Compound & System & Theory & Remark & ΔE$_{seg}$, most stable site, referenced to the like site in bulk NiSi (negative for binding) [eV] \\
\hline
Ru substituting for Ni at the (101) twin boundary in MnP-type NiSi & 0.99 solute atoms per nm² & RPBE & not checked against measurements; a lower structure may exist; the solute's site lies off the boundary plane & 0.11 \\